| crystal | space group | system | functional | remark | result |
|---|---|---|---|---|---|
| in-plane C diffusion in the Σ5 (210)/[001] symmetric tilt GB of BCC W | - | - | RPBE | the same calculation in r2SCAN missed its lab check | Arrhenius activation energy for diffusion along [1-20], including any point-defect formation term 1.87 eV |
| free-standing (-111) slab of monoclinic (P21/c) ZrO2 with 6 cation layers | - | 1 Zr replaced by Ca in the middle of the film, with 1 O vacancy, per 44 Å² cell, no adsorbates | PBEsol on r2SCAN+rVV10 geometries | not checked against measurements | incorporation energy per Ca dopant from rocksalt CaO, with monoclinic ZrO2 as by-product 1.348 eV per Ca; unsigned change in vacuum-level step relative to the undoped film 0.07 eV |
| W((CH3)3CN)2(N(CH3)2)2 adsorbed on Si-terminated tetragonal WSi2(112) | - | - | rev-vdW-DF2 | this method missed its lab check on binding energies | harmonic Gibbs free energy of adsorption at 10 Pa and 200 °C -1.16 eV; harmonic Gibbs free energy of adsorption at 10 Pa and 300 °C -0.76 eV; harmonic Gibbs free energy of adsorption at 10 Pa and 400 °C -0.37 eV |
| P at the Σ9 (114)[1-10] symmetric tilt grain boundary in fcc Cu | - | one solute atom per 1.08 nm² | PBEsol | only its sign in r2SCAN was checked against measurements; the fracture surfaces are metastable | Rice-Wang change in cleavage work per impurity atom (negative when embrittling), impurity left in place on cleavage -0.49 eV |
| amorphous 10:1:1 indium-gallium-zinc oxide | - | O atom (bonded to 4 In; 2.75 Å from the defect) at an O vacancy (charge +2; the missing O was bonded to 4 In; nearest metals In at 2.2 Å, In at 2.4 Å, In at 2.7 Å, In at 2.8 Å and In at 3.5 Å) | LAK on r2SCAN geometries | such values missed their lab check; a learned potential made the glass | C_Q(¹⁷O) -0.96 MHz |
| (CH3)3CNH2* dissociation to CH3C(CH2)(CH3)NH2* + H* on F/Mo(110) with 10.7 F atoms/nm² | - | supercell area of 1.12 nm² | RPBE//rev-vdW-DF2 | the layer has a lower arrangement that the search missed; the layer rearranges into a higher form than its reference, and a lower one may exist | change in transition-state energy from the clean surface, with both energies relative to the gas 0.37 eV |
| aqueous Hf(OH)2F-OHf(OH)3 + H2O2 reaction (Hf–O cleaved, etchant O–O bond preserved, HfO2 cluster model) | - | 3 extra explicit H2O, [etchant] = 1 M, incoming ligand coordinates to the metal first | ωB97M-V/C-PCM//B3LYP-D4 | this method missed its lab check; includes the metal's uptake of water; the metal may hold too few waters; forms with a further bridge, which can be much lower, were left out | relative Gibbs energy of IM3 (bond unbroken, new non-aqua ligand on the metal center, separated reactants = 0, 25 °C) -176.8 kJ mol⁻¹; Gibbs free energy change at 25 °C on going from the separated reactants to transition state 4 (breaking of the Hf-O bond) -111.1 kJ mol⁻¹; product-complex free energy at 25 °C, referenced to the free reactants -138.9 kJ mol⁻¹ |
| cubic Sc2O3 | - | Ce_Sc, at the 8a Wyckoff position with 6 O nearest neighbours, average distance 2.12 Å | HSE06 | not checked against measurements | E_ZPL (hole capture, initial charge 0) 3.34 eV; E_rel (h⁺ capture at q = 0) 1.28 eV; mean phonon energy of the q → q + 1 hole-capture transition with q = 0 72 meV; lower bound to the Huang-Rhys S factor for hole capture at a centre in charge state 0 17.7; classical activation energy for non-radiative capture of a hole by the defect with charge 0 0.83 eV; Eem (radiative h⁺ capture, initial charge 0) 2.06 eV |
| free-standing (001) slab of monoclinic (P21/c) Hf0.5Zr0.5O2 with 6 cation layers | - | Hf and Zr in alternate planes, 2×1 cell, bare, doped with 1 Ce for Hf per 53 Å² cell, dopants in the middle layers | r2SCAN+rVV10 | not checked against measurements | solution energy per Ce from fluorite-type (C1) CeO2, precipitating monoclinic HfO2 0.616 eV per Ce |
| amorphous Ga-Zn-O with Ga:Zn = 5:1 | - | O atom (bonded to 3 Ga; 3.75 Å from the defect) at an O vacancy holding one H (charge -1; as H on metal; the missing O was bonded to 2 Ga and 1 Zn; nearest metals Ga at 1.4 Å, Ga at 1.8 Å, Zn at 2.8 Å, Ga at 3.2 Å and Ga at 3.3 Å) | r²SCAN | not checked against measurements; a learned potential made the glass; metals trap two of the electrons; without the cell's charged background, about 0.2 eV higher per unit of positive charge; with the core hole its sign may differ | O 1s XPS binding energy shift (initial-state approximation) referenced to the mean of all O sites in the defect-free film 0.31 eV; O 1s binding energy shift without final-state effects, relative to the same atom in the absence of the defect -0.13 eV |
| a single Fe adatom at a B step (with a triangular microfacet) of Rh(111) | - | - | r2SCAN+rVV10 | this method missed its lab check on metal adatoms; the slab's magnetism may be an artefact | adsorption energy at the base of the step, with respect to an isolated atom (negative means binding) -5.075 eV |
| ferroelectric o-phase (Pca21) Hf0.5Zr0.5O2 (001) layer between two grounded N-terminated WN (0001) contacts | - | monodomain ordered-alloy ferroelectric 8 cation layers thick, NiAs-type WN constrained to its in-plane lattice, abrupt interfaces, polarization with respect to Fm-3m fluorite | PBEsol with a finer k-mesh on r2SCAN+rVV10 geometries | the same calculation in HSE06 missed its lab check; the electrode is strained by up to 7.2%; the relaxation didn't fully converge; an electrode reconstructed | Φn (P pointing away from the interface) 0.99 eV; φBn at the interface where P points from the film into the electrode 2.78 eV; Φp (P pointing toward the interface) 1.30 eV |
| monoclinic HfO2 | - | Lu_Hf-F_O pair, charge -1, spin 1/2, on the O site with 3 Hf at a mean 2.08 Å, about C1 symmetry, nucleus: Hf with 7 O at 2.05 to 2.24 Å, 3.38 Å from the atom with the most spin | HSE06 | - | local spin population from Voronoi analysis 0.029 electrons; site-projected net spin of s character (PAW sphere) 0.001 electrons; Nd↑ − Nd↓ in the atom's PAW sphere 0.028 electrons |
| FeCl2(10-14) | - | reaction Fe* + 2 Cl* + Hhfac(g) → Fe vacancy + FeCl(hfac)(g) + HCl(g) at a top Fe atom (originally bonded to 5 Cl), 1.50 nm² cell | r2SCAN+rVV10 | this method missed its lab check on which materials etch; includes a rearrangement of the surface; the vacancy's form may be peculiar to r2SCAN+rVV10 | energy of the overall reaction per atom removed 1.97 eV |
| amorphous 1:3:6 indium-gallium-zinc oxide | - | O atom (bonded to 2 Ga and 2 Zn at 1.86 to 2.10 Å), quenched structure 8, no defects | HSE06 on r2SCAN geometries | such values missed their lab check; a learned potential made the glass | C_Q(¹⁷O) 2.63 MHz |
| diamond cubic Si | Fd-3m, cubic | N_i-S_Si pair, energetically preferred configuration in each charge state | r²SCAN | - | minimum principal component of the elastic dipole tensor, charge state +1, Fermi level at the valence band maximum (positive for expansion) -0.9 eV; intermediate principal value of the elastic dipole tensor (positive = expansive) for charge state +1, Fermi level at the VBM 1.3 eV; highest principal component of the elastic dipole tensor, P_max (charge state +1, Fermi level at the valence band maximum, positive for expansion of the host) 19.1 eV |
| rutile TiO2 | P4_2/mnm, tetragonal | V_Ti, spin magnetic moments of 1 and 0 μB in charge states -3 and -4, respectively | r²SCAN | one charge is never the lowest (negative U); one charge would lose its carrier to a band; depends on the cell's size; from an extrapolated curve; such values missed their lab check | relaxation energy in charge state -3, from the equilibrium geometry of charge state -4 0.89 eV; Huang–Rhys factor for lattice relaxation after the charge-state change -4 → -3, evaluated in charge state -3 25 |
| reaction Al(C2H5)2(dmap)* → Al(C2H5)2* + dmap* on Al-terminated θ-CuAl2(001) | - | dmap: 1-dimethylamino-2-propoxide | optB88-vdW//rev-vdW-DF2 | the same calculation in rev-vdW-DF2 missed its lab check; no saddle, and the path may rise further | ΔE_max of the proposed path vs. adsorbed reactant 0.64 eV; peak energy of the proposed reaction pathway with respect to the gaseous reactant -1.29 eV |
| rutile SnO2 | P42/mnm | Cr on Sn's site, charge +2, spin 1, about C2v symmetry, nucleus: O with 1 Cr at 1.67 Å and 2 Sn at 2.24 Å, 1.67 Å from the atom with the most spin | HSE06 | - | local p-channel spin population (PAW-sphere projection) -0.095 electrons |
| 4H-SiC | P63mc | N on C's site next to a vacancy of C, on the hexagonal site of C and the quasi-cubic site of C, net spin 0 μB at charge +3 and 1 μB at charge +2, in a metastable form at charge +2 | HSE06 + one-dimensional multiphonon theory | the pair isn't bound at some charges; the repulsion is overstated; such values missed their lab check badly, and real capture can be far faster | direct non-radiative multiphonon capture cross-section for holes at 300 K, defect initially in charge state +2 4.2e-21 cm²; direct non-radiative multiphonon capture cross-section for holes at 150 K, defect initially in charge state +2 9.4e-23 cm²; direct non-radiative multiphonon capture cross-section for holes at 450 K, defect initially in charge state +2 3.1e-20 cm²; hole trapping coefficient at 300 K via direct multiphonon emission, trap charge state +2 prior to capture 3.8e-14 cm³/s; activation energy of the hole capture cross section near 300 K for charge state +2 0.13 eV |
| adsorbate-free Ir(111) | - | band of the rock of CH3 bonded to Al and Ir (the lower in wavenumber of 2 such; one mode per cell) at the reacting site before the step Cl* + AlMe2* → AlMe2Cl (earlier: AlMe2Cl monomer dissociates at its bond to Cl), 1.0 nm² surface cell | PBEsol | such values missed their lab check in r2SCAN+rVV10 | harmonic frequency 671 cm⁻¹ |
| CoSi | P2_13, cubic | free-standing (111) slab, 0.76 nm thick,, 12 atomic layers, inequivalent faces, top face Co-terminated and cut 0.71 Å above the next Si layer, with an ordered O overlayer of 3 atoms/nm² on the top face | RPBE on rescaled r2SCAN geometries | this method missed its lab check on elements' work functions | average work function of the top and bottom surfaces 4.83 eV |
| InGaZnO4 quenched into the amorphous state at 3 K ps⁻¹ | - | O atom (bonded to 1 In, 1 Ga and 1 Zn; 2.73 Å from the defect) at an O vacancy holding two H (charge +2; as one H on metal and a hydroxyl; the missing O was bonded to 2 In and 2 Zn; nearest metals In at 2.1 Å, In at 2.1 Å, Zn at 2.2 Å, Zn at 2.5 Å and Ga at 3.4 Å) | r²SCAN | such values missed their lab check; a learned potential made the glass | C_Q(¹⁷O) 4.65 MHz; EFG asymmetry parameter η 0.65 |
| the gas-phase protolysis Pt(acac)2 + HN(CH3)2 → Pt(N(CH3)2)(acac) + Hacac | - | Hacac: acetylacetone (enol), acac: acetylacetonate | ωB97X-D3(BJ) | - | length of the new hydrogen–oxygen bond in the second reaction product 1.01 angstrom; Mayer bond order (MBO) of the newly formed H–O bond in the second product 0.86 |